compound & symmetry & theory & lowest zone-centre optic mode frequency (negative when imaginary) [cm^-1] \\
\hline
tetragonal AlHg2LiSe4 & I-4 & SevenNet-l3i5 (machine-learned potential) & 30.71 \\
Co5Cu7 & Cmmm & GGA-PBEsol & 96.58 \\
monoclinic CdMg3PbSeTe4 & Cm & GGA-PBEsol & 23.69 \\
PdCu4 & Immm & EAM (force field) & 68.22 \\
W5Mn3 & P4/mmm & PET-OMat-S (machine-learned potential) & 58.33 \\
tetragonal Li4O4Rh & I4/m & GGA-PBEsol & 176.6 \\
monoclinic IrScSi2Ti & C2/m & PET-OMat-S (machine-learned potential) & 102.6 \\
trigonal HfReSe3Te & P3m1 & rVV10 & 23.58 \\